Calculated properties

Fe2Ni5Pd5 in Pmmm, superlattice, 1/1 stacking; DFT-PBEsol; density of states within about 0.4 eV of the Fermi level: 0.993 states/eV per atom; spin polarisation near the Fermi level: -54.31 %; largest spin moment on one atom: 3.109 μB
Ir2PtNi in I-4m2; DFT-PBEsol; density of states within about 0.4 eV of the Fermi level: 1.143 states/eV per atom; shear modulus (Hill average): 155.4 GPa; Young's modulus (Hill average): 402.2 GPa; elastic constant C11: 472.3 GPa; elastic constant C12: 264.1 GPa; elastic constant C13: 239.7 GPa
Cr3Si-type trimolybdenum silicide; PBEsol+SOC; density of states within about 0.4 eV of the Fermi level: 0.496 states/eV per atom
TaTiSi2 in P21/m, 4 + 4 superlattice; DFT-PBEsol; density of states within about 0.4 eV of the Fermi level: 0.505 states/eV per atom
LaScPd2Ga2 in P-3m1; vdW-DF2; density of states within about 0.4 eV of the Fermi level: 0.752 states/eV per atom
Ti2PdIrSiGe in Pm, superlattice, 1/1 stacking; v2-sregTM; density of states within about 0.4 eV of the Fermi level: 0.642 states/eV per atom
Ca2PtRhSi2 in P21/m, superlattice, 2/2 stacking; DFT (r2SCAN); density of states within about 0.4 eV of the Fermi level: 0.514 states/eV per atom
In2Se in R-3m; BEEF-vdW; density of states within about 0.4 eV of the Fermi level: 0.325 states/eV per atom